CsHf$_{3}$N$_{4}$ [R-3m]
functional: r²SCAN
crystal density: 10.51 g/cm^3
crystal binding energy relative to isolated atoms: 6.42 eV per atom
N(E$_{F}$): 0.183 per eV per atom

Ca$_{2}$La$_{2}$NiO$_{6}$(O$_{2}$) [P2$_{1}$/c]
functional: r²SCAN
optical dielectric constant calculated with r2SCAN: 5.02

Ga$_{2}$O$_{3}$ (20-21) surface [P6$_{1}$]
functional: r²SCAN
remark: may be polar
γ$_{surf}$: 1.21 J m-2

Ca$_{3}$Y$_{2}$S$_{6}$ [C2/m]
functional: r²SCAN
net magnetization: 0.00 μB per atom